Computed values

Within DFT (LDA), IrPt3 (I4/mmm, No. 139) is found to have a D(E) averaged from about 0.2 eV below to about 0.2 eV above EF of 1.603 states/eV per atom and a ⟨vF⟩ of 3.471 10⁵ m/s.
Within vdW-DF-cx, Hf2Mo (I4/mmm, No. 139) is found to have a D(E) averaged from about 0.2 eV below to about 0.2 eV above EF of 1.413 states/eV per atom and a ⟨vF⟩ of 3.246 10⁵ m/s.
ScZrSnC (P-6m2) was studied in DFT (r2SCAN), where its D(E) averaged from about 0.2 eV below to about 0.2 eV above EF equals 0.317 states/eV per atom.
Within DFT (PBEsol), Mg2GaSi (Amm2, No. 38) (-0.75% uniaxial deformation along [100]) is found to have a D(E) averaged from about 0.2 eV below to about 0.2 eV above EF of 0.231 states/eV per atom, a ⟨vF⟩ of 8.193 10⁵ m/s, a strain-induced change in total energy of 0.394 meV/atom and an applied uniaxial stress (σ > 0 for tension) of -0.876 GPa.
TiBiS2 (P-6m2, No. 187) (shear strain of +3.6% between the [11-20] and [0001] directions) was studied in DFT (PBEsol), where its D(E) averaged from about 0.2 eV below to about 0.2 eV above EF equals 0.660 states/eV per atom, its spin polarization around the Fermi energy equals -3.57 %, its highest spin moment of any atom equals 0.248 μB, its strain-induced change in total energy equals 0.509 meV/atom and its shearing stress equals 0.235 GPa.
Ti2VMo2 (R-3m, No. 166) was studied in DFT (r2SCAN), where its D(E) averaged from about 0.2 eV below to about 0.2 eV above EF equals 1.228 states/eV per atom, its free-carrier plasma energy averaged over all directions equals 4.525 eV, its ωp (basal plane) equals 4.472 eV, its Drude plasma energy ħω_p along the c axis equals 4.630 eV, its directionally averaged resistivity–mean free path product equals 7.666 10⁻¹⁶ Ω m² and its (ρλ)_ab equals 7.717 10⁻¹⁶ Ω m².
Hf4N (Cmmm, No. 65) (at the lattice parameters of Ti4N) was studied in DFT (LDA), where its D(E) averaged from about 0.2 eV below to about 0.2 eV above EF equals 0.613 states/eV per atom.
PdCuZn (I4mm) (on the lattice of PdAuZn) was studied in AM05, where its D(E) averaged from about 0.2 eV below to about 0.2 eV above EF equals 0.292 states/eV per atom and its ⟨vF⟩ equals 8.552 10⁵ m/s.
Within DFT (LDA), Ga2NSb (Pmc21, No. 26) is found to have a D(E) averaged from about 0.2 eV below to about 0.2 eV above EF of 0.208 states/eV per atom.
Within sX-LDA, Zr3S4Te2 (P3m1, No. 156) is found to have a D(E) averaged from about 0.2 eV below to about 0.2 eV above EF of 0.188 states/eV per atom.
Within vdW-DF-cx, RuPt (P4/nmm, No. 129) is found to have a D(E) averaged from about 0.2 eV below to about 0.2 eV above EF of 0.868 states/eV per atom and a ⟨vF⟩ of 5.351 10⁵ m/s.
Zn3SiAl (P63mc, No. 186) (at the lattice parameters of Zn3GaAl) was studied in hybrid DFT (HSE06) (remark: doubtful: the k-mesh, or the interpolation on it, may be too coarse), where its D(E) averaged from about 0.2 eV below to about 0.2 eV above EF equals 0.336 states/eV per atom.
Within r2SCAN+D3(BJ), AsSbOS2 (P4/nmm, No. 129) is found to have a D(E) averaged from about 0.2 eV below to about 0.2 eV above EF of 0.040 states/eV per atom.
B4AlSb3As2 (Imm2, No. 44) (under uniaxial strain of +2.25% in the [001] direction, other dimensions fixed) was studied in SCAN+rVV10, where its D(E) averaged from about 0.2 eV below to about 0.2 eV above EF equals 0.066 states/eV per atom.
Within BEEF-vdW, YCuGe (P63mc, No. 186) is found to have a D(E) averaged from about 0.2 eV below to about 0.2 eV above EF of 0.222 states/eV per atom.
Within N12-SX, LaCuAl5 (P4/mmm) is found to have a D(E) averaged from about 0.2 eV below to about 0.2 eV above EF of 0.287 states/eV per atom.
Within DFT (PBEsol), NbMo (Fd-3m, No. 227) (at the lattice parameters of VMo) is found to have a D(E) averaged from about 0.2 eV below to about 0.2 eV above EF of 0.561 states/eV per atom, a ⟨vF⟩ of 9.028 10⁵ m/s, a free-carrier plasma energy averaged over all directions of 9.883 eV and a directionally averaged resistivity–mean free path product of 5.167 10⁻¹⁶ Ω m².
Within DFT (LDA), Rh7Al (Fm-3m, No. 225) is found to have a D(E) averaged from about 0.2 eV below to about 0.2 eV above EF of 0.987 states/eV per atom.
Within DFT (PBEsol), AgCuSn (Imm2, No. 44) is found to have a D(E) averaged from about 0.2 eV below to about 0.2 eV above EF of 0.305 states/eV per atom, a ⟨vF⟩ of 10.04 10⁵ m/s, a Voigt–Reuss–Hill shear modulus of 17.11 GPa, a Hill-averaged Young's modulus of 48.52 GPa, a free-carrier plasma energy averaged over all directions of 7.661 eV and a directionally averaged resistivity–mean free path product of 9.974 10⁻¹⁶ Ω m².
Within DFT (r2SCAN), Mg2ZrLi (P4/mmm, No. 123) is found to have a D(E) averaged from about 0.2 eV below to about 0.2 eV above EF of 0.745 states/eV per atom, a ⟨vF⟩ of 4.352 10⁵ m/s, a free-carrier plasma energy averaged over all directions of 4.585 eV, an ωp (basal plane) of 5.043 eV, a Drude plasma energy ħω_p along the c axis of 3.495 eV and a directionally averaged resistivity–mean free path product of 11.80 10⁻¹⁶ Ω m².
Within hybrid DFT (HSE06), Nb5Pb3 (Cmmm, No. 65) is found to have a D(E) averaged from about 0.2 eV below to about 0.2 eV above EF of 0.551 states/eV per atom.
PbSi3CGe3 (Pmm2, No. 25) (biaxially strained by +2.4% in the (100) plane) was studied in vdW-DF3-opt2, where its D(E) averaged from about 0.2 eV below to about 0.2 eV above EF equals 0.039 states/eV per atom, its strain-induced change in total energy equals 12.09 meV/atom and its ⟨σ∥⟩ (tension positive) equals 3.782 GPa.
TiV2Cu (F-43m, No. 216) was studied in hybrid DFT (HSE06), where its D(E) averaged from about 0.2 eV below to about 0.2 eV above EF equals 0.800 states/eV per atom and its ⟨vF⟩ equals 3.179 10⁵ m/s.
Ti2C (P-3m1, No. 164) was studied in hybrid DFT (HSE06), where its D(E) averaged from about 0.2 eV below to about 0.2 eV above EF equals 0.425 states/eV per atom.